| Crystal | Symmetry | Case | Theory | Remark | Result |
|---|---|---|---|---|---|
| 4H-carborundum | P6_3mc, no. 186 | interstitial O neighboring O substituting for C (O_i–O_C), global-minimum configuration found for each charge state | DD-r2SCAN | not checked against measurements | lowest principal value of the elastic dipole (positive if it expands the crystal) (charge 0) 6.8 eV; middle principal value of the elastic dipole (positive if it expands the crystal) (charge 0) 10.3 eV; highest principal value of the elastic dipole (positive if it expands the crystal) (charge 0) 26.0 eV |
| bcc-Mo(110)/fcc-Cu(111) interface at an interfacial O coverage of 45.2 atoms nm⁻² | - | layers listed bottom to top, 11:14 commensurate supercell, up to 1.7% strain, close-packed directions misaligned by 4° between successive crystals | r2SCAN + Landauer transport | this method missed its lab check on sharp joins of pure metals; an idealized interface; a lower structure may exist | specific resistance of one spin channel alone (spin up) 199 fΩ m²; specific resistance of one spin channel alone (spin down) 29.5 fΩ m² |
| Ni2Al3 | P-3m1, no. 164 | Al vacancy (V_Al), Al sublattice, 2d sites | RPBE + defect scattering theory | not checked against measurements | residual resistivity in the dilute limit (averaged over directions) 14.8 μΩ cm per at.% |
| reaction Ta(CH3)3Cl2(g) + 6 SiH3Cl(g) → TaSi2(s) + 3 SiH2Cl2(g) + SiCl2(g) + 9/2 H2(g) + 3 CH4(g) | - | - | RPBE//rev-vdW-DF2 | this method missed its lab check, putting depositions too far uphill | electronic reaction energy -2.67 eV; reaction free energy with each gas at 1 bar (200 °C) -4.77 eV; reaction free energy with each gas at 1 bar (300 °C) -5.20 eV; reaction free energy with each gas at 1 bar (400 °C) -5.64 eV |
| methylated amorphous SiO2 (a model of SiOCH), with 2.8 Si-CH3 and 1.4 OH per nm², carrying the product of O-H* + Ru(PhEt)(Et-chd) → O-Ru(PhEt)(Et-chd·H)* | - | H2 adsorbed, lateral cell area: 1.45 nm² | optB88-vdW//r2SCAN+rVV10 | not checked against measurements; one patch of a glass that a learned potential made; the slab may have a lower form | molecular adsorption energy (negative if bound) -0.09 eV |
| polar orthorhombic (Pca21) Hf0.5Zr0.5O2 with Y on 6.25% of the cation sites and compensating vacancies on 1.56% of the O sites | - | (111) film at -3% biaxial strain, one quasi-random Hf15Zr15Y2O63 cell, single domain, axis 1 the long one and 3 along the polarization as counted from fluorite | DFT-PBEsol | not checked against measurements | elastic constant C44 78 GPa; elastic constant C55 77 GPa; elastic constant C66 117 GPa |
| CH3CCH adsorbed on NiAl(110) exposing both Al and Ni atoms | - | - | rev-vdW-DF2 | - | zero-point energy change on adsorption 0.05 eV; net Bader charge on the adsorbate -1.45 e; work function change on adsorption (one adsorbate per 0.94 nm²) -0.44 eV; highest harmonic wavenumber of the adsorbate 2990 cm-1 |
| Si–O bond cleavage in Si(OSiH3)(OH)2-OSiH3 (a cluster model of SiO2) by HF in aqueous solution | - | associative attack at 1 molar etchant, with 6 more water molecules included explicitly | PBE0-D3(BJ)/SMD//B3LYP-D4 | this method missed its lab check | Gibbs energy of the reactant complex relative to the separated reactants (25 °C) 15.6 kJ/mol; Gibbs energy of the first transition state relative to the separated reactants (Si-F forms, 25 °C) 61.7 kJ/mol; Gibbs energy of the first intermediate relative to the separated reactants (adduct, 25 °C) 45.1 kJ/mol; Gibbs energy of the second transition state relative to the separated reactants (2 H transfers, 25 °C) 45.6 kJ/mol; Gibbs energy of the second intermediate relative to the separated reactants (adduct, 25 °C) 45.1 kJ/mol; Gibbs energy of the product complex relative to the separated reactants (25 °C) 14.9 kJ/mol |
| fluorine substituting for oxygen in amorphous indium gallium zinc oxide (In:Ga:Zn = 1:4:1) | - | O site, d(O–Ga) = 1.87, 2.10 Å and d(O–In) = 2.18 Å in the pristine structure, EF = E_CBM, chemical potentials from ½F2 and ½O2 | HSE06 (relaxed in HSE06) | a learned potential made the glass; not checked against measurements; one site in one model | formation energy (charge +1) -1.37 eV; formation energy (charge -1) 0.41 eV |
| amorphous InGaZnO4 of low density (5.24 g/cm³) | - | Zn atom (bonded to 4 O at 1.91 to 2.04 Å), defect-free, quenched sample 5 | r2SCAN with semicore states | such values missed their lab check; a learned potential made the glass | quadrupole coupling C_Q of ⁶⁷Zn 25.4 MHz |
| the gas-phase abstraction Ru(cymene)(chd) + H → Ru(cyclo[C(CH(CH3)2)CHCHC(CH2)CHCH])(chd) + H2 | - | chd: 1,3-cyclohexadiene, cymene: p-cymene | transition-state theory with Eckart tunneling on r2SCAN-D4//ωB97X-D3(BJ) | not checked against measurements | log10 of the rate constant in cm³ molecule⁻¹ s⁻¹ (100 °C, high-pressure limit) -10.1; log10 of the rate constant in cm³ molecule⁻¹ s⁻¹ (200 °C, high-pressure limit) -10.3; log10 of the rate constant in cm³ molecule⁻¹ s⁻¹ (300 °C, high-pressure limit) -10.3; log10 of the rate constant in cm³ molecule⁻¹ s⁻¹ (400 °C, high-pressure limit) -10.4 |
| substitutional hydrogen on an oxygen site, H_O, in amorphous indium gallium zinc oxide (In:Ga:Zn = 2:3:1) | - | mean across sites, EF at CBM, reservoirs ½O2 and ½H2 | DFT-HSE06 | a learned potential made the glass; not checked against measurements; some of its traps are shallow in r2SCAN, and may ionise in a larger cell | formation energy (charge -1) 4.45 eV |